Simulation summary

Cd4 S1 Se1 Te2 in #156, neutral vacancy on the tellurium sublattice (site 1 of 2), 32-site supercell, all Δμ = 0 relative to the elemental phases | PBE+D3(BJ) (remark: doubtful: it includes the strain energy of another functional's geometry) | defect formation energy: 2.62 eV
NiPdSi$_2$ in P2$_1$ | DFT-PBE | density of states N(E) averaged over approximately E$_F$ ± 0.2 eV: 0.312 states/eV per atom
tetragonal FeTe in P4/nmm, sheet, 4 layers | PBE+D3(BJ) | density of states N(E) averaged over approximately E$_F$ ± 0.2 eV: 0.603 states/eV per atom | electron spin polarization in an energy window around E$_F$: 15.26 % | maximum local spin moment: 2.014 μ_B
FeB-type TiSi in Pnma, (100) surface, 9.8 Å film | DFT-PBE | surface energy σ: 2.33 J/m2
Al$_8$Se$_5$S$_3$ in P3m1, point defect V$_{\mathrm{Se}}^{0}$ (site 5 of 5), 48-atom cell | PBE+D3(BJ) (remark: doubtful) | theoretical widest gap in the density of states around E$_F$: 1.027 eV
CrO2, (001) film, about 7 Å thick | DFT-PBEsol | net magnetic moment μ: 0.67 μB/atom
GeSiO$_4$ in Pc, point defect V$_{\mathrm{O}}^{0}$ (site 1 of 4), 24-atom cell, from the pure elements | MACE-MPA-0+D3(BJ) (machine-learned potential) | defect formation energy: 4.38 eV
SnTaS$_2$Se$_2$ in Pm, point defect Sb$_{\mathrm{Se}}$ (next to 2 Sn and 1 Ta), 1 in 8 | PET-MAD-S 1.6 (machine-learned potential) (remark: doubtful: it includes the strain energy of another functional's geometry) | energy of substitution: 1.42 eV
TiZrSrBaO$_6$ in F$\bar{4}$3m | DFT (LDA) | static dielectric constant: 141.1
Ga$_4$Na in I4/mmm, point defect Cd$_{\mathrm{Na}}$, 1 in 5 | DFT-PBEsol | a-axis length: 4.205 Å | unit-cell edge length c: 11.26 Å | doped-site bond distance d$_{avg}$, averaged over the 16 nearest neighbours: 3.356 Å | volumetric strain based on volume per atom: -0.015 %
alpha-titanium aluminum carbide 312, substitutional vanadium impurity at the Ti site (3-fold site), 1 in 24 | DFT-r2SCAN | density of states N(E) averaged over approximately E$_F$ ± 0.4 eV: 0.299 states/eV per atom
wurtzite cadmium telluride(11$\bar{2}$0), 9.2 Å film | DFT-PBEsol | ⟨d$_{NN}$⟩: 2.754 Å | separation of the film's two opposite outermost atomic planes: 7.288 Å | minimum nearest-neighbour distance: 2.736 Å